Simulation summary

indium gallium zinc oxide (InGaZnO4) [P2/m, No. 10], Al-vacancy pair (Al_Ga–V_O), with its cations ordered, on the O site with 1 Ga + 3 In neighbours at a mean 2.15 Å, net spin 0 μB at charge +2 and 1 μB at charge +1 / DD-r2SCAN (remark: one charge is never the lowest (negative U); the pair isn't bound at some charges; from an extrapolated curve; such values missed their lab check) / relaxation energy (charge +1, from the geometry of charge +2): 0.89 eV / Huang Rhys factor (charge +1, from the geometry of charge +2): 34
monoclinic HfO2 [P21/c], interstitial Ti, net spin 0 μB at charge 0 and 1 μB at charge -1 / HISS (remark: the spin is unsure; a lower electronic state was found; from an extrapolated curve; such values missed their lab check) / relaxation energy (charge -1, from the geometry of charge 0): 1.22 eV / Huang Rhys factor (charge -1, from the geometry of charge 0): 44
alpha-quartz SiO2, interstitial Si (Si_i), net spin 0 μB at charge +4 and 1 μB at charge +3, in a metastable form at charge +4 / HSE06 (remark: one charge is never the lowest (negative U); an unsure charge correction; such values missed their lab check) / relaxation energy (charge +4, from the geometry of charge +3): 3.04 eV / relaxation energy (charge +3, from the geometry of charge +4): 2.60 eV
wurtzite GaN [P63mc], vacancy of N, net spin 1 μB at charge +2 and 0 μB at charge +1 / r2SCAN (remark: one charge is never the lowest (negative U); one charge would lose its carrier to a band; from an extrapolated curve; such values missed their lab check) / relaxation energy (charge +2, from the geometry of charge +1): 0.68 eV / Huang Rhys factor (charge +2, from the geometry of charge +1): 28
monoclinic Ga2O3, Fe incorporated on the Ga sublattice (Fe_Ga), on the Ga site with 6 O neighbours at a mean 2.00 Å, net spin 5 μB at charge 0 and 4 μB at charge -1 / DD-r2SCAN (remark: this level is far from its measurements; such values missed their lab check) / relaxation energy (charge 0, from the geometry of charge -1): 1.04 eV / Huang Rhys factor (charge 0, from the geometry of charge -1): 17 / effective phonon energy (charge 0, along the 0/-1 configuration coordinate): 57 meV / relaxation energy (charge -1, from the geometry of charge 0): 1.00 eV / Huang Rhys factor (charge -1, from the geometry of charge 0): 17 / effective phonon energy (charge -1, along the 0/-1 configuration coordinate): 52 meV
4H-SiC, N in an interstitial position (N_i), net spin 0 μB at charge +1 and 1 μB at charge 0 / r2SCAN (remark: such values missed their lab check) / relaxation energy (charge +1, from the geometry of charge 0): 0.39 eV / Huang Rhys factor (charge +1, from the geometry of charge 0): 5.1 / effective phonon energy (charge +1, along the +1/0 configuration coordinate): 68 meV / relaxation energy (charge 0, from the geometry of charge +1): 0.43 eV / Huang Rhys factor (charge 0, from the geometry of charge +1): 5.4 / effective phonon energy (charge 0, along the +1/0 configuration coordinate): 73 meV
antimonselite (Sb2Se3), C incorporated on the Sb sublattice (C_Sb), on the 4c site with 5 Se neighbours at a mean 2.84 Å / DD-RSH-CAM (remark: unreliable, as a larger cell changes the relaxation energy greatly; this method missed its lab check on levels) / relaxation energy (hole capture at charge -1): 0.33 eV / mean phonon energy (hole capture at charge -1): 32 meV
diamond-cubic Ge [Fd-3m], interstitial H, net spin 0 μB at charge +1 and 1 μB at charge 0 / HSE06 (remark: one charge is never the lowest (negative U); from an extrapolated curve; such values missed their lab check) / relaxation energy (charge 0, from the geometry of charge +1): 0.02 eV / Huang Rhys factor (charge 0, from the geometry of charge +1): 1.3